DFT results

RbNa₂Sn₂Cl₇ (Imm2, orthorhombic) by r2SCAN+rVV10 => hole mass (along a) 0.29 m_e, hole mass (along c) 0.40 m_e
Li3NiCr3S8 (R-3m) by r2SCAN meta-GGA => hole mass (in the ab plane) 1.4 m_e, hole mass (along c) 9.9 m_e
Sr₂ThF₈ (I4/mmm, tetragonal) by r2SCAN meta-GGA => hole mass (in the ab plane) 7.9 m_e, hole mass (along c) 4.6 m_e
Sr₃SbP (Pnma, orthorhombic) by r2SCAN+rVV10 => hole mass (along b) 0.78 m_e, hole mass (along a) 1.5 m_e, hole mass (along c) 2.5 m_e
C12H16N3O2 (C2/c) by r2SCAN+rVV10 => hole mass (at 12° from a) 25 m_e, hole mass (along b) 31 m_e, hole mass (at 12° from the normal to the ab plane) 44 m_e
RbTa3O6(SeO3)2 (P-3m1) by r2SCAN meta-GGA => hole mass (in the ab plane) 1.9 m_e
BaAgTeBr (P4/nmm) by r2SCAN+rVV10 => hole mass (in the ab plane) 1.4 m_e, hole mass (along c) 0.53 m_e
MoTe₂ (P-6m2, hexagonal) by r2SCAN+rVV10 => hole mass (in the ab plane) 1.3 m_e, hole mass (along c) 20 m_e